- Ca3Si2As2S10 in No. 19, without spin polarization: DFT (r2SCAN) formation energy -1.17 eV per atom
- tellurium monoxide (TeO) in No. 4: r2SCAN+rVV10 formation energy -0.82 eV per atom
- BaLaNbO5 in No. 1: DFT (r2SCAN) formation energy -3.34 eV per atom
- BaSnVN3 in No. 14: DFT (r2SCAN) formation energy -0.79 eV per atom
- MnZr3N5 in No. 12: DFT (r2SCAN) formation energy -1.42 eV per atom
- Au2MoO4(CO2) in No. 140: r2SCAN+rVV10 formation energy -0.94 eV per atom
- V2MoSe6 in No. 162: r2SCAN+rVV10 formation energy -0.72 eV per atom
- Ta2MoO8 in No. 8: DFT (r2SCAN) formation energy -2.69 eV per atom